DFT results

Crystal & Symmetry & System & Theory & Remark & Magnetic moment per atom [μB/atom] \\
\hline
YFe$_4$As$_2$(100) surface & P4$_2$/mnm & 3.6 Å thick film & PBEsol & - & 1.11 \\
SrMgZn & - & (001)-oriented film, roughly 8 angstroms thick, using the ordered phase's crystallographic axes, outermost strontium atoms replaced by europium & LDA+U+SOC & - & 2.38 \\
Fe$_2$Ir$_2$Mn$_2$AlGa & P-4m2 & - & HSE06 & - & 2.03 \\
BaMnWO$_6$ & P312 & - & r²SCAN & - & 0.33 \\
Co$_2$PdNi$_4$(11-20) surface & R-3m & 3.8 Å thick film & r²SCAN & - & 1.10 \\
K$_2$NiCl$_4$ & I4/mmm & - & AM05 & - & 0.09 \\
Sr2Ni3 & P-3m1 & (10-10) surface, 3.5 Å film & PBEsol+SOC & - & 0.27 \\
LiNbO3-type LiUO$_3$(11-20) surface & - & 10.8 Å thick film & TASK & - & 0.20 \\
Ni$_{12}$Zn$_3$Ge & Im-3m & - & BEEF-vdW & - & 0.26 \\
LiUN$_2$(001) surface & I4$_1$/amd & 13.8 Å thick film & PBEsol+SOC & doubtful & 0.14 \\
Rb$_2$NaMnF$_6$(100) surface & I4/mmm & 11.7 Å thick film & r²SCAN & - & 0.40 \\
CoPtPdNi(100) surface & I-4m2 & 3.8 Å thick film & PBEsol & - & 0.89 \\
LiTiSi$_2$O$_6$ & C2/c & - & r2SCAN+D3(BJ) & - & 0.10 \\
monoclinic vanadium ditelluride & - & isolated sheet, 1L nanosheet & rMS-RPBEl & - & 0.43 \\
Cs$_2$CuMnCl$_6$ & I4/mmm & - & LDA+U & - & 0.40 \\
FeCoNi$_3$ & I4mm & - & r2SCAN+rVV10 & - & 1.35 \\
FeNi$_5$Pt$_8$In$_2$ & Fmmm & - & r²SCAN & - & 0.60 \\
NbMnAs(10-10) surface & P-62m & 11.1 Å thick film & HSE12s & not the ground state & 1.12 \\
KMnVF6 & P312 & (11-20) surface, 10.9 Å film & WC & - & 0.78 \\
NiCu$_5$(11-20) surface & P-3m1 & 5.0 Å thick film & r²SCAN & - & 0.10 \\
Rb3Mn2Br7 & I4/mmm & (001) surface, 13.6 Å film & r2SCAN+rVV10 & not the ground state & 0.83 \\
W$_3$MoCr$_2$(101) surface & P4/mmm & 5.8 Å thick film & r²SCAN & - & 0.61 \\
CoAuAgSn$_2$(11-20) surface & P3m1 & 8.7 Å thick film & r²SCAN & - & 0.30 \\
chromium diarsenide (CrAs$_2$) & C2/m & (100) face, 3.8 Å thick film & PBEsol & - & 0.64 \\
Fe$_2$PdNi(100) surface & I4/mmm & 3.6 Å thick film & HSEsol & - & 1.92 \\
HfCrFeAl(110) surface & F-43m & 6.5 Å thick film & r²SCAN & doubtful: the cell isn't fully relaxed & 1.23 \\
IrCo(100) surface & Pnma & 9.1 Å thick film & HISS & - & 1.73 \\
chromium aluminum carbide (Cr$_2$AlC) & R3m & (11-20) face, 5.6 Å thick film & r²SCAN & doubtful & 0.49 \\
Co$_5$IrCu$_2$Al$_6$ & Pm & - & PBEsol & - & 0.40 \\
Heusler ErPd₂In(110) & - & thickness t = 4.7 Å & BEEF-vdW & - & 0.62 \\
Ti$_5$TaCo$_6$(010) surface & Cmmm & 12.5 Å thick film & r2SCAN+rVV10 & doubtful & 0.32 \\
FeIr$_2$Pd & R-3m & - & PBEsol & - & 0.55 \\